DFT results

formula; case; functional; remark; shortest O–Si bond length to the surface [Å]; maximum O–Si bond distance to the substrate [Å]; height along the surface normal, measured from the adsorbate-free slab's topmost heavy atom [Å]
bare Si0.5Ge0.5(100), with buckled dimers (p(2×2)); O atom (bonded to 2 Si of the surface) of reacted RuO4 (split into ORu (on Ge and Si), 2 × O (on Ge and Si) and O (on Si)), coverage 0.82 per nm²; r2SCAN+rVV10; "one random arrangement of the alloy; other products may be lower"; 1.63; 1.66; 0.1